First-principles data

At the DFT (r2SCAN) level, a (110) slab of Au2Ag8Zn (C2/m, no. 12) (7.8-Å-thick slab) shows a surface formation energy of 1.09 J/m².
At the DFT (r2SCAN) level, a neutral Mn-on-Fe antisite in MnZnFe4O8 (F-43m, no. 216) (supercell size: 28 atoms) shows a D(E) averaged from about 0.4 eV below to about 0.4 eV above E_F of 0.256 states/eV per atom, a spin polarization ratio near the Fermi energy of -72.74 %, a total spin magnetic moment of the cell of 47 μB and a largest local magnetic moment (spin contribution) of 4.233 μB.